crystal  case  theory  remark  result
outward diffusion of H at the Al-terminated RuAl(100) surface  1.4 H atoms/nm², from its most stable site 2.15 to 4.3 Å deep to that up to 2.15 Å deep, no tunneling  r²SCAN+rVV10 + harmonic transition-state theory on rescaled rev-vdW-DF2 geometries and vibrations  not checked against measurements  decadic logarithm of the 200 °C rate coefficient in s⁻¹ 11.1; decadic logarithm of the 300 °C rate coefficient in s⁻¹ 11.5; decadic logarithm of the 400 °C rate coefficient in s⁻¹ 11.7
H-covered Ru(0001) at a coverage of 7.9 H atoms/nm², starting from the clean surface  surface unit cell of 0.76 nm²  r²SCAN+rVV10  this method missed its lab check on level shifts  Φ 5.12 eV; change in work function from the unmodified surface 0.05 eV